{"compound": "Ca2CuGe", "space_group": "Amm2, #38", "system": "Cd replacing Cu, 16.7% Cd", "method": "PBE+D3(BJ)", "average DOS within approximately ±0.4 eV of the Fermi level [states/eV per atom]": 0.603}